Calculated properties

When the band of the antisymmetric deformation of CH3 bonded to C (mixed with the scissor of CH2 bonded to C and N; 3 modes per cell) at the reacting site after the step O-H* + (O)2Hf(NEtMe)2* → (O)3Hf(NEtMe)* + HNEtMe (earlier: Hf(NEtMe)4 binds at O-H and loses NEtMe as HNEtMe, then the grafted group loses NEtMe as HNEtMe to another O-H) on amorphous SiO2 with 4.1 OH per nm² (1.5 nm² cell) is calculated with rev-vdW-DF2 (remark: not checked against measurements; one small patch, and a learned potential made the glass; the product may have lower forms), the IR intensity per cell with the field normal to the surface is 4.4 km/mol.
We ran rev-vdW-DF2 on the band of the Si-Cl stretch of Cl bonded to Si (one mode per cell) at the reacting site after the step BCl3(g) → BCl2* + Cl* (at the two atoms of one dimer (bare Si and bare Si)) on Si(001)-(2×1) surface terminated with hydrogen except at the reaction site (cell area 2.4 nm²) (remark: not checked against measurements; the product may have lower forms) and found that its IR intensity per cell with the field normal to the surface is 16 km/mol.
We ran r2SCAN+rVV10 on the band of the Si-N stretch of NH2 bonded to Si (mixed with the motion of the slab's own bonds; 2 modes per cell) at the reacting site after the step N-H* + RuCp2 → N-Ru(C5H5)* + CpH on (0001)-oriented β-Si<sub>3</sub>N<sub>4</sub> with 6.0 NH<sub>2</sub> and 6.0 NH surface species per nm² (cell area 1.5 nm²) (remark: not checked against measurements; the product may have lower forms) and found that its IR intensity per cell with the field normal to the surface is 8.6 km/mol.